Calculated properties

When ZrMn2Pt3Sb3 in C222 is calculated with r2SCAN, the mean atomic volume is 21 A^3/atom. When CuBa₂NaO₄ in P4/mmm, no. 123 is calculated with r2SCAN, the mean atomic volume is 16 A^3/atom. When Ta2CuSnAs4 in I-42m (no spin) is calculated with r2SCAN, the bulk modulus B0 is 66 GPa. When PdGdRbO₃ in C2/m, no. 12 is calculated with r2SCAN, the mean atomic volume is 16 A^3/atom.